Ge3Si (P-4m2) was studied in GGA-PBE, where its lattice parameter a equals 4.024 Å and its unit cell dimension c equals 5.678 Å.

Within GGA-PBEsol, Cd substituting for Ga (site 2 of 2) in defect chalcopyrite HgGa2Se4 (I-4) (1 in 10) is found to have a lattice parameter a of 5.701 Å, a unit cell dimension c of 10.97 Å, an average bond length at the dopant site (4 nearest neighbors) of 2.629 Å and a ΔV/V (per-atom volumes) of -0.089 %.

As substituting for Se (site 1 of 4) in WMoSe4 (P-3m1) (1 in 24) was studied in PBE+D3(BJ), where its lattice parameter a equals 3.284 Å, its unit cell dimension c equals 25.32 Å, its average bond length at the dopant site (3 nearest neighbors) equals 2.537 Å and its ΔV/V (per-atom volumes) equals -0.485 %.

Within PBE+D3(BJ), substitutional Cl on the Se site (next to 3 Ta) in TaMoSe4 (P-6m2) (1/16 substitution) is found to have a lattice parameter a of 3.340 Å, a unit cell dimension c of 12.70 Å, an average bond length at the dopant site (3 nearest neighbors) of 2.560 Å and a ΔV/V (per-atom volumes) of -0.417 %.